formula & symmetry & system & functional & remark & energy of substitution [eV] \\
\hline
hexagonal Ti$_2$PtPdIn$_2$ & P$\bar{6}$m2 & Zn atom occupying an In lattice site (next to 3 Pd, 2 Pt and 6 Ti), substitution level 1/12 & DFT-PBEsol & - & -0.01 \\
trigonal HfSTe & P$\bar{3}$m1 & Sb atom occupying a Te lattice site, substitution level 1/8 & r²SCAN+D3(BJ) & doubtful & 1.48 \\
tetragonal Mn$_3$RhN & P$\bar{4}$m2 & Ni atom occupying a Rh lattice site, substitution level 1/8 & PET-OMat-S (machine-learned potential) & doubtful & 0.43 \\
monoclinic Ca$_6$PdAu$_5$ & C2/m & Sr atom occupying a Ca lattice site (next to 6 Au and 2 Pd), substitution level 1/18 & DFT-PBEsol & - & 0.25 \\
tetragonal Ge$_2$SiN$_4$ & I4$_1$/amd & Ga atom occupying a Ge lattice site, substitution level 1/8 & DFT-PBEsol & - & 0.94 \\
orthorhombic Sc$_5$Co$_2$As & Fmmm & Pb atom occupying an As lattice site, substitution level 1/4 & PET-OMAD-S (machine-learned potential) & - & 1.79 \\
orthorhombic MoP$_2$ & Cmc2$_1$ & Ru atom occupying a Mo lattice site, substitution level 1/12 & PET-OMAD-S (machine-learned potential) & - & 0.85 \\
trigonal VTaC$_2$ & P3 & Nb atom occupying a Ta lattice site (site 3 of 3), substitution level 1/9 & PET-MAD-S 1.6 (machine-learned potential) & - & 0.15 \\
MoPt2Si3 & Pmc21 & Ir substituting for Pt (10-fold site), 1 in 8 & PET-MAD-S 1.6 (machine-learned potential) & - & -0.11 \\
FeCo4Ga3 & P4/mmm & Os substituting for Fe, 1 in 4 & DFT-r2SCAN & doubtful & 1.14 \\
BaGaSnH & P3m1 & As substituting for Sn, 1 in 9 & PET-MAD-S 1.6 (machine-learned potential) & - & -0.36 \\
tetragonal MgPt$_2$Ga & I4/mmm & Li atom occupying a Mg lattice site, substitution level 1/8 & r²SCAN+D3(BJ) & - & -0.09 \\
hexagonal Sc$_4$As$_3$Te & P6$_3$/mmc & Pb atom occupying an As lattice site (site 1 of 2), substitution level 1/18 & DFT-PBEsol & - & 2.57 \\
hexagonal TiS & P$\bar{6}$m2 & Re atom occupying a Ti lattice site, substitution level 1/18 & DFT-r2SCAN & - & 4.00 \\
hexagonal Ag$_5$In & P$\bar{6}$2m & Ga atom occupying an In lattice site, substitution level 1/6 & DFT-HSE06 & - & 0.25 \\
orthorhombic Fe$_4$Co$_2$Pt$_5$Ni$_5$ & Amm2 & Pd atom occupying a Pt lattice site (next to 2 Co, 4 Fe, 2 Ni and 4 Pt), substitution level 1/10 & PET-OMat-S (machine-learned potential) & - & 0.27 \\
tetragonal Hf$_4$ZrC$_4$ & I4/m & Si atom occupying a C lattice site, substitution level 1/16 & DFT-PBEsol & - & 2.71 \\
1T-TiSe2 & P-3m1 & Mo substituting for Ti, 1 in 9 & DFT-HSE06 & doubtful: it includes the strain energy of another functional's geometry & 2.61 \\
Zr2PdCu3In2 & P-4m2 & Zn substituting for In, 1 in 8 & PET-OMat-S (machine-learned potential) & - & 0.10 \\
cubic Mg$_6$Si$_2$N & Fm$\bar{3}$m & Sn atom occupying a Mg lattice site, substitution level 1/48 & r²SCAN+rVV10 & doubtful & 1.01 \\
hexagonal Hf$_6$MnSn$_2$ & P$\bar{6}$2m & Ga atom occupying a Sn lattice site, substitution level 1/6 & TM & doubtful: it includes the strain energy of another functional's geometry & 0.14 \\
HfZrSbAs & P63mc & Ta substituting for Zr, 1 in 8 & DFT-PBEsol & - & 1.97 \\
α-Li$_2$O & - & Sn atom occupying a Li lattice site, substitution level 1/16 & SevenNet-l3i5 (machine-learned potential) & - & 4.56 \\
hexagonal ZrMoN$_2$ & P$\bar{6}$m2 & F atom occupying a N lattice site (next to 3 Mo and 2 Zr), substitution level 1/16 & DFT-PBEsol & - & -1.81 \\